{"formula": "Al₂Co₃Ti", "sg": "No. 51", "case": "neutral aluminum-site vacancy (site 1 of 2), 24-atom cell", "xc": "DFT-PBE", "mean outward shift of the defect site's first shell of neighbours [Å]": -0.005, "largest shift of a host atom [Å]": 0.087}
{"formula": "Cu4TiP2As2", "sg": "P4/mmm", "case": "neutral P vacancy (8-fold site), 36-atom cell", "xc": "DFT-PBEsol", "mean outward shift of the defect site's first shell of neighbours [Å]": -0.255, "largest shift of a host atom [Å]": 0.825}
{"formula": "Zn₂SrSb₂", "sg": "No. 164", "case": "neutral antimony-site vacancy, 30-atom cell", "xc": "DFT-PBEsol", "mean outward shift of the defect site's first shell of neighbours [Å]": -0.386, "largest shift of a host atom [Å]": 1.054}
{"formula": "TaWMoP3", "sg": "P3m1", "case": "neutral Mo vacancy, 24-atom cell", "xc": "DFT (LDA)", "mean outward shift of the defect site's first shell of neighbours [Å]": -0.080, "largest shift of a host atom [Å]": 0.087}